Computed values

| compound | system | functional | remark | result |
|---|---|---|---|---|
| ZB GaN containing 4.17% magnesium and 4.17% silicon (cation basis) | stress-free, one quasi-random Ga44Mg2Si2N48 cell | DFT-r2SCAN | not checked against measurements | lattice constant a 4.492 Å |
| pristine copper (111) substrate | O atom (bonded to C, and to Cu of the surface) of intact adsorbed EtCOOH, coverage 1.14 per nm² | PBEsol ΔSCF on r²SCAN+rVV10 geometries | not checked against measurements | core-level O 1s binding-energy shift (relative to O bonded to C in gaseous EtCOOH, after adding the adsorbate-free surface's work function) -1.01 eV |
| defect complex of an oxygen vacancy and an added nitrogen atom near the a-Al2O3/a-InGaZn4O7 heterointerface | 6.4 Å into the amorphous InGaZn4O7 from interface 1 | DFT-HSE06 | one site in one model; this method missed its lab check | isotropic N-14 hyperfine coupling of the atom with the most spin (charge state +2) 38.5 MHz |
| dissociative electron attachment to gas-phase TaCl3Br yielding TaCl3⁻ + Br | - | ωB97M-V//ωB97X-D3(BJ) | not checked against measurements; a ground state's spin is unsure | thermochemical threshold energy at 0 K 2.25 eV |
| attack of HF(aq) that breaks the Si–N bond of Si(NH2)2(OH)-NHSiH3 (a cluster representing silicon nitride) | 3 further explicit waters, etchant at 1 mol/L, associative path | DLPNO-CCSD(T)/CBS//B3LYP-D4 plus ωB97M-V/SMD solvation | this method missed its lab check | Gibbs energy of the fourth transition state relative to the separated reactants (Si-F forms, 25 °C) -4.2 kJ/mol; Gibbs energy of the fourth intermediate relative to the separated reactants (adduct, 25 °C) -63.5 kJ/mol; Gibbs energy of the fifth intermediate relative to the separated reactants (adduct, 25 °C) -13.6 kJ/mol; Gibbs energy of the sixth transition state relative to the separated reactants (H transfer, 25 °C) -6.6 kJ/mol; Gibbs energy of the sixth intermediate relative to the separated reactants (adduct, 25 °C) -7.5 kJ/mol; Gibbs energy of the product complex relative to the separated reactants (25 °C) -87.6 kJ/mol |
| ZnMe2 adsorbed on bare Mo(110) | coverage 0.89 per nm², intact | r²SCAN+rVV10 | this method missed its lab check; at best metastable, as a reacted form is lower in r2SCAN+rVV10 | adsorption energy (negative if bound) -1.65 eV |
| amorphous SiO2 with 4.1×10¹⁴ OH/cm² | reaction Ru(tmm)(CO)3 → Ru(tmm)(CO)2* + CO (Ru(tmm)(CO)3 = tricarbonyl(trimethylenemethane)ruthenium) at a full inhibitor layer of methanesulfonic acid (bound by MeSO3H + OH* → CH3SO3* + H2O; 3.4 per nm²), less one molecule per cell,, 1.45 nm² cell | r²SCAN+rVV10 | one patch of a glass that a learned potential made; the slab has a lower form | Bader charge of the reacting O atom at the transition state -1.67 e; Bader charge of the reacting Ru atom at the transition state 0.84 e; Bader charge of the reacting C atom at the transition state 1.22 e |
| butanal adsorbed on Si(100)-(2×1), with one Cl on each dimer atom | coverage 0.85 per nm², intact | rev-vdW-DF2//r²SCAN+rVV10 | not checked against measurements; at best metastable, as a reacted form is lower in r2SCAN+rVV10 | adsorption energy (negative if bound) -0.28 eV |